DFT results

When monoclinic AuInTe4 (C2/m) (biaxially strained by +3% in the (001) plane, cell otherwise fixed) is calculated with hybrid DFT (HSE06), the calculated band gap is 0.00 eV.
When trigonal ordered In0.25Ga0.75Te0.75Se0.25 (P3m1) (under biaxial strain of -0.75% in the (0001) plane) is calculated with r2SCAN+D3(BJ), the lowest Γ-point phonon frequency excluding acoustic modes (imaginary reported as negative) is 16.45 cm^-1.
When monoclinic Cs2BaCd2Se4 (C2/m) (+3.6% [100] uniaxial strain) is calculated with BEEF-vdW, the atomic volume is 38.5 Å³/atom.
When WFe3Si2 (P4/mmm) (-0.75% uniaxial strain along [100]) is calculated with DFT (r2SCAN), the atomic volume is 11.0 Å³/atom.
When tetragonal ordered Mn2FeGe0.5Si0.5 (P-4m2) (at 16 GPa) is calculated with DFT (r2SCAN) (remark: doubtful), the calculated band gap is 0.00 eV.
We ran SevenNet-0 (machine-learned potential) on chalcopyrite ZnGeP2 (I-42d) (under biaxial strain of -0.5% in the (110) plane) and found that its lowest Γ-point phonon frequency excluding acoustic modes (imaginary reported as negative) is 88.44 cm^-1.
When trigonal Au2In2Sb (P-3m1) (-4.5% [11-20] uniaxial strain) is calculated with DFT-PBEsol (remark: doubtful: the k-mesh, or the interpolation on it, may be too coarse), the E_strained − E_unstrained is 0.690 meV per atom and the uniaxial stress (tension positive) is -0.684 GPa.
When cubic LiPd2Sn (Fm-3m) is calculated with hybrid DFT (HSE06), the density of states N(E) averaged over approximately E_F ± 0.2 eV is 0.318 states/eV per atom and the average electron speed at the Fermi level is 10.83 10⁵ m/s.